Ge2F2IBr (#9)
functional: r2SCAN+rVV10
average distance d_avg from Br to the 2 nearest atoms: 2.658 Å
average distance d_avg from I to the 2 nearest atoms: 2.855 Å

RbMgAsBr5Cl (#1)
functional: DFT-HSE06
average distance d_avg from Br to the 2 nearest atoms: 2.666 Å

KCdSbBr5Cl (#1)
functional: DFT-r2SCAN
average distance d_avg from Br to the 2 nearest atoms: 2.804 Å

Rb2CaBrClI2 (#71)
functional: DFT-HSE06
average distance d_avg from Br to the 2 nearest atoms: 2.848 Å

YClIBr (#5)
functional: HSE06+D3
average distance d_avg from Br to the 2 nearest atoms: 2.798 Å
average distance d_avg from I to the 2 nearest atoms: 3.020 Å